Computed values

[harmonic transition-state theory on r2SCAN+rVV10//rev-vdW-DF2] Al(CH3)I* → Al(CH3)* + I* on Cu(111) (remark: the same calculation in rev-vdW-DF2 missed its lab check on barriers): log10 of the site-normalized backward rate constant in s⁻¹ at unit coverages, 300 °C = 10.9